Calculated properties

## c-In$_{2}$O$_{3}$, F$_\text{i}$–Ga$_\text{In}$ pair, charge 0, spin 1/2, on the In site with 6 O at a mean 2.18 Å, about C1 symmetry, nucleus: In with 6 O at 2.12 to 2.32 Å, 2.32 Å from the atom with the most spin
DFT-HSE06 results
remark: the isotropic part lacks core polarization
A(¹¹⁵In) principal value (smallest in magnitude): -48.2 MHz
¹¹⁵In A-tensor principal component (middle in magnitude): -48.5 MHz
principal ¹¹⁵In hyperfine coupling constant of largest magnitude: -54.2 MHz